DFT results

SrTeS2 (space group C2/c) was studied in r2SCAN+rVV10, where its mean electron mass equals 0.33 electron masses.
Within r2SCAN+rVV10, Rb2AgInBr6 (space group P21/c) is found to have a mean electron mass of 0.38 electron masses.
CuBSe₂ (space group Pna2₁) was studied in r2SCAN meta-GGA, where its mean electron mass equals 0.59 electron masses.
CrAsS₄ (space group C2/m) was studied in r2SCAN+rVV10, where its mean electron mass equals 1.20 electron masses.
Within r2SCAN meta-GGA, Ag₂OF₂ (space group C2/m) is found to have a mean electron mass of 3.00 electron masses.
C₁₁H₁₄N₄O₉Zn (space group P1̄) was studied in r2SCAN+rVV10, where its mean electron mass equals 16.00 electron masses.
C14H11N3S2 (space group P-1) was studied in r2SCAN+rVV10, where its mean electron mass equals 4.60 electron masses.
Within r2SCAN+rVV10, LiCa2ScTe4 (space group P2/m) is found to have a mean electron mass of 0.49 electron masses.
Within r2SCAN+rVV10, Cs₅TlBr₆ (space group C2/m) is found to have a mean electron mass of 2.00 electron masses.
Within r2SCAN+rVV10, RbKSiSeS₂ (space group C2/m) is found to have a mean electron mass of 0.93 electron masses.
K₄PaPu₃O₁₂ (space group I4/mmm) was studied in r2SCAN meta-GGA, where its mean electron mass equals 3.10 electron masses.
Within r2SCAN+rVV10, NdTeCl (space group P4/nmm) is found to have a mean electron mass of 0.38 electron masses.
C₁₁H₁₁N₃O₆S (space group Cc) was studied in r2SCAN+rVV10, where its mean electron mass equals 15.00 electron masses.
InPS4 (space group I-4) was studied in r2SCAN meta-GGA, where its mean electron mass equals 0.59 electron masses.
KHfPS₅ (space group C2/m) was studied in r2SCAN+rVV10, where its mean electron mass equals 1.30 electron masses.
FrHgCl₂ (space group I4mm) was studied in r2SCAN+rVV10, where its mean electron mass equals 0.26 electron masses.